[r2SCAN+rVV10] anatase TiO₂ supercell of 12 formula units with 1 Ti replaced by Sr and 1 O vacancy, most favorable arrangement found, P1 symmetry, no external stress (remark: not checked against measurements; the anatase cell is partly reconstructed): shortest cell length = 3.499 Å, intermediate lattice parameter = 3.708 Å, largest of the lattice constants a, b and c = 10.808 Å, V_cell/Z = 35.01 Å^3, largest deviation of an atom from its ideal position = 1.07 Å
[r2SCAN+rVV10] wz-CaO with 4 Zn in place of Ca in 16 formula units, one special quasirandom structure, stress-free, space group P1 (remark: not checked against measurements; the wurtzite cell's phonons weren't tested): shortest cell length = 3.797 Å, intermediate lattice parameter = 3.826 Å, largest of the lattice constants a, b and c = 4.766 Å, V_cell/Z = 29.81 Å^3, largest deviation of an atom from its ideal position = 0.73 Å